Computed values

Formula, Symmetry, Theory, Result
BaMgGa2Al2, P-3m1, DFT-r2SCAN, average Bader volume per Ba atom 29.4 Å^3; average Bader volume per Mg atom 6.9 Å^3; average Bader volume per Ga atom 31.5 Å^3; average Bader volume per Al atom 19.9 Å^3
Sc3Ga3Al, C2/m, DFT-r2SCAN, average Bader volume per Sc atom 12.7 Å^3; average Bader volume per Ga atom 27.3 Å^3; average Bader volume per Al atom 13.7 Å^3
C5H7N3O2S, P2_1/c, r²SCAN+rVV10, average Bader volume per C atom 8.7 Å^3; average Bader volume per H atom 6.0 Å^3; average Bader volume per O atom 16.6 Å^3; average Bader volume per N atom 11.2 Å^3; average Bader volume per S atom 25.0 Å^3
LaYGa2, Amm2, DFT-r2SCAN, average Bader volume per La atom 25.8 Å^3; average Bader volume per Y atom 19.3 Å^3; average Bader volume per Ga atom 29.8 Å^3